DFT results

NaYSe2O6 (Pna21, #33) was studied in r²SCAN+rVV10, where its bulk modulus K equals 40 GPa.
InSbTe3 (R3m) was studied in r²SCAN+rVV10, where its bulk modulus K equals 31 GPa.
Within DFT-r2SCAN, Ni8Co4Fe (I4/m, #87) is found to have a bulk modulus K of 218 GPa.
Within r²SCAN+rVV10, YCu2Ge2 (I4/mmm) is found to have a bulk modulus K of 115 GPa.
Within DFT-r2SCAN, Ho6Mn23 (Fm-3m) is found to have a bulk modulus K of 69 GPa.
double perovskite OsNd2LiO6 was studied in DFT-r2SCAN, where its bulk modulus K equals 123 GPa.
NdTeF (P4/nmm, #129) was studied in DFT-r2SCAN, where its bulk modulus K equals 76 GPa.
weberite-type TaLa3O7 (Cmcm, #63) was studied in DFT-r2SCAN, where its bulk modulus K equals 131 GPa.